Task: estimate the r2SCAN with semicore states result for an O atom (bonded to 2 In and 1 Zn at 2.01 to 2.06 Å) in amorphous InGaZnO4 (defect-free, quenched sample 7) (remark: such values missed their lab check; a learned potential made the glass).
Answer: ¹⁷O C_Q 3.17 MHz